Simulation summary

Q: What does DFT (r2SCAN) give for an O atom (bonded to 2 Ga and 2 Zn; to 1 Ga and 2 Zn without the defect; 3.00 Å from the defect) at interstitial H (charge -1; as a hydroxyl; nearest metals Zn at 2.3 Å, Ga at 2.5 Å, Zn at 2.8 Å, Ga at 2.9 Å and Ga at 3.2 Å) in amorphous InGaZnO4 (remark: not checked against measurements; a learned potential made the glass; it may ionize in a larger cell; metals trap two of the electrons, and in HSE06 such forms are almost never as stable as charge +1; includes a lasting rearrangement of the glass; without the cell's charged background, about 0.2 eV higher per unit of positive charge; with the core hole its sign may differ)?
A: The initial-state O 1s core-level shift (CLS) from the mean O binding energy in the defect-free film is 0.61 eV and the O 1s binding energy shift in the initial-state approximation, relative to the same atom without the defect is 0.24 eV.